Computed values

Task: estimate the LDA result for Pd2GeSi (Cm).
Answer: mean distance from the Pd site to its 10 nearest neighbours 2.665 Å

Task: estimate the PBE result for PdNiGeSi (Pm).
Answer: mean distance from the Pd site to its 10 nearest neighbours 2.687 Å

Q: What does PBEsol give for IrPdNi₆Si₈ (Pm)?
A: The mean distance from the Pd site to its 10 nearest neighbours is 2.562 Å.

Q: What does PBE give for Pt₃PdSi₄ (Pm)?
A: The mean distance from the Pd site to its 10 nearest neighbours is 2.691 Å.